First-principles data

[r2SCAN] CoMn (No. 221), (110) in-plane biaxial strain of +3.6%, no out-of-plane cell relaxation: net magnetic moment μ = 2.04 μB/atom
[PBEsol] CdCo3N (No. 221): net magnetic moment μ = 0.60 μB/atom
[rVV10] S3SeV2 (No. 6): net magnetic moment μ = 0.29 μB/atom
[r2SCAN] Fe7Ga (No. 139), biaxial ε_∥ = -1.5%, (110) plane: net magnetic moment μ = 2.22 μB/atom
[HSE06] TiRuNiAl (F-43m), on the lattice of TiRuRhAl: net magnetic moment μ = 0.25 μB/atom
[HISS] Co4NiSc5 (No. 123): net magnetic moment μ = 0.17 μB/atom
[r²SCAN+SOC] tetragonal Mn3Ge (I4/mmm) (remark: not the ground state; doubtful): net magnetic moment μ = 2.25 μB/atom [observed: saturation moment per atom = 0.23 μB (D0_22, 298 K, composition Mn3.4Ge)]
[HSE06] Mo2SSe3 (No. 12), in the Zr2SSe3 lattice: net magnetic moment μ = 0.49 μB/atom
[MN15-L] CCr2GeLaSi (No. 99): net magnetic moment μ = 0.75 μB/atom
[mBEEF] Co5Cu (No. 189): net magnetic moment μ = 1.46 μB/atom
[optB88-vdW] CaO4Ru (No. 88), biaxial ε_∥ = +0.5%, (001) plane: net magnetic moment μ = 0.00 μB/atom
[r2SCAN] Co2La2SiSn (No. 99): net magnetic moment μ = 0.48 μB/atom
[r²SCAN+rVV10] CaF6FeIn (No. 156): net magnetic moment μ = 0.56 μB/atom
[r2SCAN] GeMoY (No. 129), in the YTaGe lattice: net magnetic moment μ = 0.15 μB/atom
[PBEsol] Au3Fe6IrRh2 (No. 12): net magnetic moment μ = 1.61 μB/atom
[r²SCAN+rVV10] BFe6GeSi (No. 174): net magnetic moment μ = 1.50 μB/atom